| crystal | symmetry | system | functional | remark | result |
|---|---|---|---|---|---|
| clean monoclinic ZrO2(-111) surface | - | C atom (bonded to 3 F and C) of intact adsorbed CF3COOH, areal coverage of 0.75 per square nanometer | r2SCAN ΔSCF on r2SCAN+rVV10 geometries | its lab check passed, but had no case like this; at best metastable, as a reacted form is lower; a bond of the surface opens | C 1s core-level binding energy (CLBE, from the surface's pre-adsorption vacuum level, aligned to one measured peak) 296.91 eV |
| Co (cobalt) | Fm-3m, #225 | substitutional-interstitial Mn-N pair (Mn on the Co site), supercell, N_sites = 108 | RPBE on rescaled r2SCAN geometries | not checked against measurements; the functionals find different magnetic states | binding energy E_b in the most energetically favorable arrangement identified (positive values indicate attraction) 0.240 eV |
| 4H-SiC | P63mc | Sc on Si's site next to interstitial C, 4H polytype, charge 0, spin 1/2, on the quasi-cubic site of Si, about Cs symmetry, nucleus: C with 4 Si at 1.86 to 1.91 Å, 3.49 Å from the atom with the most spin | PBEsol on HSE06 geometries | - | carbon-13 contact hyperfine coupling 6.80 MHz; dipolar ¹³C hyperfine coupling constant T (A∥ = a_iso + 2T) 1.88 MHz; spin density integrated over the atom's Voronoi cell 0.017 electrons |
| gaseous YH3 | - | name: yttrium trihydride | binary-encounter-Bethe (BEB) theory on G0W0 levels//ωB97X-D3(BJ) | not checked against measurements | total electron impact ionisation cross-section at 10 eV 0.155 Å²; total electron impact ionisation cross-section at 12 eV 1.23 Å²; total electron impact ionisation cross-section at 15 eV 2.83 Å²; total electron impact ionisation cross-section at 20 eV 4.65 Å²; total electron impact ionisation cross-section at 30 eV 6.32 Å²; total electron impact ionisation cross-section at 50 eV 7.13 Å² |
| substitutional N on the O site near the interface of SiO2 on the polar faces of Al0.25Ga0.75N | - | 1.1 Å on the a-SiO2 side of interface 1, Al0.25Ga0.75N(0001) metal face, at a site bonded to 1 Al + 1 Si | HSE | one site in one model; this method missed its lab check | effective electron correlation energy, U_eff, of the defect in charge state +2 0.81 eV; effective electron correlation energy, U_eff, of the defect in charge state +1 1.04 eV; effective electron correlation energy, U_eff, of the defect in charge state 0 0.97 eV |
| reaction Ir(EtCp)(chd)* + O* → Ir(cyclo[CH2CHCHCHCHCH])(EtCp)* + OH* on Ir(111) | - | chd: 1,3-cyclohexadiene | harmonic transition-state theory on r2SCAN+rVV10//rev-vdW-DF2 | the same calculation in rev-vdW-DF2 missed its lab check on barriers; an adsorbate's ring lies on the surface, and has nearly left its metal | log10 of the reverse rate constant in s⁻¹ at 300 °C, per site at unit coverages -21.1 |
| adsorbate-free Mo(110) | - | band of the Ti-Cl stretch of Cl bonded to Mo and Ti (one mode per cell) at the reacting site before the step TiCl2* → TiCl* + Cl* (earlier: TiCl4 dissociates at its bond to Cl, then the fragment gives Cl to the face), 1.1 nm² surface cell | GGA-PBEsol | such values missed their lab check in r2SCAN+rVV10 | harmonic wavenumber 361 cm-1 |
| In-Ga-Zn oxide (amorphous, 1:4:1 metal atomic ratio) | - | O atom (bonded to 2 Ga and 1 Zn; 2.67 Å from the defect) at interstitial H (charge -1; as H on metal; nearest metals Ga at 1.6 Å, Zn at 1.8 Å, Ga at 2.8 Å, Ga at 2.9 Å and In at 3.1 Å) | LAK on r2SCAN geometries | such values missed their lab check; a learned potential made the glass; usually not the lowest form at this charge; includes a lasting rearrangement of the glass | ¹⁷O quadrupolar coupling constant C_Q 6.00 MHz |
| Si2CN4 (silicon carbodiimide nitride) | Aea2, #41 | Nb-for-C substitution | G0W0 from r2SCAN + r2SCAN relaxation energies | less sure for a partly filled d or f shell; a charge may not be stable; the host's gap may be too narrow; not converged with the cell's size; not checked against measurements | E(+/0) - E_VBM 3.78 eV; E(0/−) - E_VBM 3.97 eV |
| alpha-Al2O3 | R-3c | Ca on Al's site next to interstitial H, charge -1, spin 1/2, about C1 symmetry, nucleus: O with 3 Al at 1.84 to 1.92 Å, 1 H at 2.00 Å and 1 Ca at 2.29 Å, 2.0 Å from the atom with the most spin | PBEsol on HSE06 geometries | this charge is never the stable one | ¹⁷O A_iso -48.0 MHz; anisotropic part b of the ¹⁷O hyperfine interaction (A∥ = a_iso + 2b) -13.8 MHz; electric quadrupole interaction constant eQV_zz/h of O-17 3.01 MHz; spin density integrated over the atom's Voronoi cell 0.081 electrons |
| gas-phase adduct of RuOF4 with CH3OH preceding protonolysis to RuO(CH3O)F3 and HF | - | singlet state | r2SCAN-D4//ωB97X-D3(BJ) | not checked against measurements | ΔH_298 with respect to the isolated reactants -64.6 kJ mol⁻¹ |
| amorphous Ga-Zn oxide (Ga:Zn = 1:1) | - | Ga atom (bonded to 4 O; 3.98 Å from the defect) at an O vacancy holding two H (charge +2; as one H on metal and a hydroxyl; the missing O was bonded to 1 Ga and 2 Zn; nearest metals Ga at 1.7 Å, Zn at 2.1 Å, Zn at 2.1 Å, Zn at 2.9 Å and Zn at 3.8 Å) | HSE06 on r2SCAN geometries | such values missed their lab check; a learned potential made the glass | C_Q (e²qQ/h) of ⁷¹Ga 14.5 MHz |
| β-Si3N4(0001) with surface densities of 6.0 nm⁻² for NH2 and 6.0 nm⁻² for NH | - | band of the rock of CH2 bonded to C and N (mixed with the rock of CH3 bonded to C; the lower in wavenumber of 2 such; one mode per cell) at the reacting site before the step N-Hf(NH2)(NEtMe)2* + NH3 → N-Hf(NH2)2(NEtMe)* + HNEtMe (earlier: Hf(NEtMe)4 binds at N-H and loses NEtMe as HNEtMe, then NH3 replaces the grafted group's NEtMe with NH2, releasing HNEtMe), 1.5 nm² surface cell | GGA-PBEsol | such values missed their lab check in r2SCAN+rVV10 | harmonic wavenumber 770 cm-1 |
| amorphous In-Zn oxide (In:Zn = 1:3) | - | Zn atom (bonded to 4 O; 1.99 Å from the defect) at an O vacancy (charge +2; the missing O was bonded to 4 Zn; nearest metals Zn at 1.8 Å, Zn at 1.9 Å, Zn at 2.0 Å, Zn at 2.1 Å and Zn at 3.0 Å) | r²SCAN | not checked against measurements; a learned potential made the glass; without the cell's charged background, about 0.2 eV higher per unit of positive charge; with the core hole its sign may differ | initial-state Zn 1s core-level shift (CLS) from the mean Zn binding energy in the defect-free film -0.10 eV; initial-state chemical shift of the Zn 1s XPS binding energy from the same atom's defect-free value -0.03 eV |
| amorphous In-Ga oxide (In:Ga = 1:2) | - | O atom (bonded to 3 Ga; 3.85 Å from the defect) at interstitial H (charge -1; as H on metal; nearest metals Ga at 1.7 Å, In at 2.1 Å, Ga at 2.5 Å, Ga at 3.1 Å and Ga at 3.4 Å) | HSE06 on r2SCAN geometries | such values missed their lab check; a learned potential made the glass; usually not the lowest form at this charge | ¹⁷O quadrupolar coupling constant C_Q 6.15 MHz |
| InGaZnO4 (IGZO) | P2/m, #10 | vanadium-for-Ga substitution, Ga and Zn ordered in rows, charge 0, spin 1, about Cs symmetry, nucleus: V with 5 O at 1.89 to 2.14 Å, part of the defect and with the most spin | HSE | transition-metal guests' couplings missed their lab check; the orbital term is left out, and may be large | smallest-magnitude principal value of the ⁵¹V hyperfine tensor -53.5 MHz; intermediate-magnitude principal value of the ⁵¹V hyperfine tensor -153 MHz; largest-magnitude principal value of the ⁵¹V hyperfine tensor -160 MHz; isotropic hyperfine coupling of vanadium-51 due to core polarisation -235 MHz |
| Ce:ZrO2 in the antipolar Pbca phase, 12.5 cation% Ce | - | film constrained in plane to the (111) net of the polar phase, biaxially strained by +2%, own lowest-energy orientation, alloy modeled by one Zr28Ce4O64 SQS | r2SCAN+rVV10 | not checked against measurements | energy difference from the polar Pca2_1 film, E − E_film(Pca2_1) 6.9 meV per formula unit |
| amorphous indium-zinc oxide (2:1 In:Zn) | - | Zn atom (bonded to 4 O at 1.94 to 2.00 Å), quenched, defect-free, sample ID 7 | LAK on r2SCAN geometries | such values missed their lab check; a learned potential made the glass; the sign means little, as η is near 1 | C_Q(⁶⁷Zn) 16.3 MHz |
| AlH(CH3)2(a) → Al(CH3)2(a) + H(a) on Al-terminated Al3Ta(110) predosed to a coverage of 17.9 Ta atoms/nm² | - | supercell area of 1.4 nm² | r2SCAN+rVV10//rev-vdW-DF2 | the same calculation in rev-vdW-DF2 missed its lab check on clean surfaces' barriers; it may split as it lands | E_TS − E_IS, with the adsorbed reactant as initial state 0.22 eV |
| interstitial C at the Σ5 (210)[001] symmetric tilt grain boundary in fcc Cu | - | 1 C atom per 0.14 nm² of GB, loaded normal to the GB at 0 K, lateral dimensions fixed, 30-site bicrystal, minimum width 3.6 Å, GB spacing 12 Å, strain relative to the clean bicrystal length, tension positive | RPBE | not fully relaxed | tensile stress at 15% strain 8.9 GPa |
| vacancy-compensated Sr-doped Hf0.25Zr0.75O2 in the antipolar Pbca structure, 6.25% Sr on cation sites, 3.12% V_O on O sites | - | cell and ions relaxed to zero stress, single Zr23Hf7Sr2O62 SQS cell | LDA | not checked against measurements | calculated electronic band gap (counting any defect levels) 3.69 eV |
| additional O atom in a-Ta50N32O18 | - | in a single cell, highest saddle point of the easiest unbounded migration path, Ta neighbours at 1.93, 1.97, 2.30, 2.41 Å, ZPE-uncorrected | r²SCAN | not checked against measurements; the glass itself settled at a site, which makes this unsure; a most stable site has a host atom moved to another place, and a lower one may have been missed; the chain of hops may not join up in DFT; exchange with the host's own atoms wasn't searched, and may be easier; for H in metallic glasses such barriers are mostly above the measured ones; a learned potential made the glass | activation energy for diffusion Q_d 1.84 eV |
| the gas-phase protolysis Mo(NH2)2F4 + NH3 → Mo(NH2)3F3 + HF | - | - | PBE0-D3(BJ)//ωB97X-D3(BJ) | the same calculation in ωB97M-V missed its lab check on transition metals' reaction enthalpies | enthalpy of reaction at 298 K 28.9 kJ mol⁻¹ |
| Si0.5Ge0.5(100) with OH bound to the Si and H bound to the Ge of every dimer, alternately on either side of the row | - | recoil ejection of H from the surface, outward normal impulse on the hydrogen atom, bound to 1 surface germanium atom and recessed 0.64 Å from the highest atom, 1.22 nm² simulation cell at 0 K | r²SCAN | - | pre-kick H-Ge surface-attachment bond length 1.55 Å; net atomic charge from Bader analysis of the H atom about to be kicked -0.28 e |
| orthorhombic (Pca2_1) Hf0.5Zr0.5O2(001) ferroelectric capacitor with O-terminated RuO2(100) electrodes at zero bias | - | 8 cation planes thick, ordered alloy, rutile RuO2 strained to fit the film, abrupt single-domain model, polarization counted from cubic fluorite, with 1/2 H added for each outermost cation at its top interface, polarized away from the top interface | LDA on r2SCAN+rVV10 geometries | not checked against measurements; sensitive to spin | electric field in the film perpendicular to the interfaces (positive in the polarisation direction) -5.7 MV/cm |
| monoclinic hafnium oxide | - | Zr-Mg pair (Zr_{Hf}–Mg_{Hf}), charge -1, spin 1/2, about C1 symmetry, nucleus: O with 3 Hf at 2.03 to 2.16 Å, 2.82 Å from the atom with the most spin | DD-PBE0 on HSE06 geometries | this charge is never the stable one | ¹⁷O A_iso -6.15 MHz; anisotropic part b of the ¹⁷O hyperfine interaction (A∥ = a_iso + 2b) -6.82 MHz; electric quadrupole interaction constant eQV_zz/h of O-17 -1.04 MHz; spin density integrated over the atom's Voronoi cell 0.038 electrons |
| reconstructed fluorinated h-La2O3(0001) with F, after adsorption of 3.3 HF per nm² | - | 1.20 nm² supercell | HSE06//r2SCAN+rVV10 | a rebuilt layer, which a real surface needn't reach | E_VBM − E_vac for the upper half of the slab -6.61 eV; LUMO level of the upper half of the slab relative to vacuum -0.92 eV |
| monolayer HfS2 on a polar monolayer of CuInP2Se6 | - | √3×√3 on 1×1 cells, rotated by 30°, the polar layer strained to fit, the polar layer's dipole away from HfS2, which lies on its side without the Cu | rev-vdW-DF2 with spin-orbit coupling | not checked against measurements | valence band offset (HfS2 VBM minus polar-layer VBM) -0.787 eV; valence-band maximum (VBM) energy of HfS2 aligned to the vacuum beneath the polar layer -6.032 eV; conduction band edge difference (HfS2 minus polar layer) -0.609 eV; conduction band minimum of HfS2 relative to the vacuum level below the polar layer -4.927 eV |
| α-quartz SiO2(0001) with a geminal silanol density of 9.7 nm⁻² | - | etch step (*O)2SiF(OH) + HF(g) + H2O(g) → (*O)2SiF2 + H2O(g) + H2O(g) (HF replacing OH, with H2O as the proton's relay), cell area 1.44 nm² | transition-state theory on HSE06-D3(BJ)//r2SCAN+rVV10 with a CCSD(T) cluster correction | r2SCAN+rVV10 missed its lab check on barriers | log₁₀[k(25 °C)/s⁻¹] for reaction from the adsorbed complex -5.1; log₁₀[k(250 °C)/s⁻¹] for reaction from the adsorbed complex 2.4; log₁₀[k(600 °C)/s⁻¹] for reaction from the adsorbed complex 6.4 |
| a bilayer of MoSiGeN4 (N-Si-N-Mo-N-Ge-N from the bottom) midway between AbBcBbA BcCaCcB and AbBcBbA CaAbAaC stacking | - | sites lettered from the bottom, anions in capitals | r2SCAN+rVV10 | not checked against measurements | ΔE relative to AbBcBbA BcCaCcB stacking 12.40 meV per unit cell; distance from the top atomic plane of the lower layer to the bottom atomic plane of the upper layer 3.020 Å; ΔV (top vacuum − bottom vacuum) -1062.5 mV |
| polar orthorhombic ZrO2 (space group Pca2_1) with 6.25% of the cations replaced by Sc and 3.12% by Mo | - | cell relaxed to zero stress, single Zr29Sc2MoO64 SQS, all units switched together through Pbcm, oxygen penetrating the cation planes | LDA | not checked against measurements | ferroelectric switching energy barrier 128.0 meV per formula unit; ΔE between final and initial polarization states, E_final − E_initial, with dopants kept on their original sites 1.4 meV per formula unit; ferroelectric polarization P_s along c, half of the total reversal 2P_s 66.8 μC cm⁻² |
| C (carbon) | Fd-3m, #227 | Be-As pair (Be_{C}–As_{C}), most stable configuration of each charge state | r²SCAN | - | Ω_rel at q = 0 13.1 Å³; formation energy sensitivity to equibiaxial tensile strain in the (001) plane for the defect with charge 0, ∂E_form/∂ε -657 meV/%; minimum ∂E_form/∂ε over orientations, uniaxial tension along [110] with lateral relaxation, charge state 0 -396 meV/%; maximum ∂E_form/∂ε over orientations, uniaxial tension along [110] with lateral relaxation, charge state 0 -252 meV/% |